First-principles data

Within r2SCAN, a neutral Ga vacancy (V_Ga) in ordered Ga0.5Al0.5Sb in P3m1, No. 156 (36-atom supercell, elemental reference states) (remark: doubtful) is found to have a formation energy of 2.56 eV.

Within PBEsol, a neutral C vacancy (V_C) (site 1 of 3) in Mo2Hf2C3 in R3m, No. 160 (28-atom supercell, elemental reference states) is found to have a formation energy of 2.01 eV.

A neutral Br vacancy (V_Br) in Hf2N2ClBr in R3m, No. 160 (24-atom supercell, elemental reference states) was studied in vdW-DF-C09 (remark: doubtful: it includes the strain energy of another functional's geometry), where its formation energy equals 3.87 eV.

A neutral vanadium-on-Co antisite in CoVSi in F-43m, No. 216 (24-atom supercell, elemental reference states) was studied in PBEsol, where its formation energy equals 4.40 eV.

A neutral Al vacancy (V_Al) (site 2 of 2) in AlY2N3 in R3, No. 146 (24-atom supercell, elemental reference states) was studied in MACE-MPA-0 (machine-learned potential) (remark: doubtful: it relaxed to a cell whose proportions differ from the given one's by over 8%), where its formation energy equals 6.07 eV.

A neutral Ge vacancy (V_Ge) (next to 1 C) in ordered Ge1.5Si1.5C in R3m, No. 160 (32-atom supercell, elemental reference states) was studied in PBEsol, where its formation energy equals -0.59 eV.

Within PBE, a neutral Cl interstitial in Li2AgCl3 in Immm (30-atom cell, from the pure elements) (remark: doubtful: it includes the strain energy of another functional's geometry) is found to have a formation energy of 1.60 eV.

A neutral Si vacancy (V_Si) in willemite-II Si3N4 in I-43d, No. 220 (28-atom supercell, Si-rich conditions) was studied in PBEsol, where its formation energy equals 10.74 eV.

A neutral S-on-Se antisite (S_Se) in a sheet of WSSe (36-atom supercell, elemental reference states) was studied in PBE (remark: doubtful: it includes the strain energy of another functional's geometry), where its formation energy equals -0.80 eV.

Within AM05, a neutral Al-on-In antisite (Al_In) in Al2InSc2N5 in R3m, No. 160 (40-atom supercell, elemental reference states) (remark: doubtful: it includes the strain energy of another functional's geometry) is found to have a formation energy of -2.83 eV.

A neutral Ge vacancy (V_Ge) in GePb2 in I-4m2, No. 119 (30-atom supercell, Pb-rich conditions) was studied in PBE, where its formation energy equals 0.67 eV.

Within PET-OMat-S (machine-learned potential), a neutral Al vacancy (next to 1 As and 3 Bi) in GaAl3As3Bi in R3m (32-atom cell, from the pure elements) is found to have a formation energy of 0.64 eV.

A neutral Sb vacancy in cubic K3Sb in Fm-3m (32-atom cell, K-rich) was studied in PBE (remark: doubtful: it includes the strain energy of another functional's geometry), where its formation energy equals 1.70 eV.

Within MACE-MPA-0 (machine-learned potential), a neutral As interstitial in Al3Ga3As4Bi2 in Cm (48-atom cell, from the pure elements) is found to have a formation energy of 1.44 eV.

Within PBEsol, a neutral Ba vacancy (V_Ba) in SnBaO3 in Cmmm, No. 65 (-1.2% biaxial (110) strain, 30-atom supercell, elemental reference states) (remark: doubtful: it includes the strain energy of another functional's geometry) is found to have a formation energy of 9.06 eV.

Within AM05, a neutral P-on-Al antisite (P_Al) in ordered Ga0.5Al0.5P in P-4m2, No. 115 (32-atom supercell, elemental reference states) (remark: doubtful: it includes the strain energy of another functional's geometry) is found to have a formation energy of 3.00 eV.

Within PET-MAD-S 1.6 (machine-learned potential), a neutral Ge vacancy (V_Ge) (next to 6 Co and 3 Ti) in Co3Ti3Ge2Si in P3, No. 143 (27-atom supercell, elemental reference states) is found to have a formation energy of 2.47 eV.

Within PBE, a neutral Sn vacancy (V_Sn) in SnSi5 in P2/m, No. 10 (24-atom supercell, Sn-rich conditions) is found to have a formation energy of 2.28 eV.

A neutral O interstitial defect (O_i) in wurtzite MgTe in P63mc, No. 186 (36-atom supercell, Mg-rich conditions) was studied in SevenNet-0+D3(BJ) (machine-learned potential), where its formation energy equals -1.16 eV.

A neutral O vacancy (V_O) (3-fold site) in Nb2LiNaO6 in R3, No. 146 (40-atom supercell, elemental reference states) was studied in PBEsol, where its formation energy equals 5.92 eV.

A neutral N vacancy (next to 3 Hf and 3 Ti) in HfZrTiN3 in P3m1 (24-atom cell, from the pure elements) was studied in PBE (remark: doubtful: it includes the strain energy of another functional's geometry), where its formation energy equals 3.14 eV.

Within PBEsol, a neutral Se vacancy (V_Se) (3-fold site) in lacunar spinel Ta4GaSe8 (26-atom supercell, elemental reference states) is found to have a formation energy of 3.41 eV.

A neutral Mo vacancy (V_Mo) (site 2 of 2) in ordered W0.5Mo0.5N in P3m1, No. 156 (32-atom supercell, elemental reference states) was studied in r2SCAN (remark: doubtful: it includes the strain energy of another functional's geometry), where its formation energy equals -0.36 eV.

A neutral Be vacancy in wurtzite BeO in P63mc (under +2.4% of biaxial strain in the (0001) plane, 36-atom cell, Be-rich) was studied in MACE-MPA-0 (machine-learned potential), where its formation energy equals 7.90 eV.